Simulation summary

Compound & Symmetry & System & Functional & Remark & Small-strain biaxial modulus [GPa] \\
\hline
NbN & Fm-3m & in biaxial tension in (110), equal strains in the plane, free along its normal & r2SCAN meta-GGA & in r2SCAN the structure is unstable, or nearly so, even before it's strained & 477 \\